compound & theory & remark & result \\
\hline
(21$\bar{3}$4) twin boundary of HCP Hf & DFT-r2SCAN & this method missed its lab check & grain boundary energy 0.978 J/m²; excess volume per area 0.16 Å \\
Σ7 (0001) twist grain boundary in hcp Ti & DFT-PBEsol & the same calculation in r2SCAN missed its lab check & grain boundary energy 0.359 J/m² \\
symmetric tilt boundary on the (22$\bar{4}$3) plane of hcp zirconium, rotation axis [1$\bar{1}$00] & DFT-r2SCAN & this method missed its lab check; may depend on the cell's size & grain boundary energy 0.611 J/m²; excess volume per area 0.07 Å \\
Σ5 (670)/(9$\bar{2}$0) asymmetric tilt grain boundary with a [001] tilt axis in FCC Rh & RPBE & the same calculation in r2SCAN missed its lab check & grain boundary energy 1.438 J/m² \\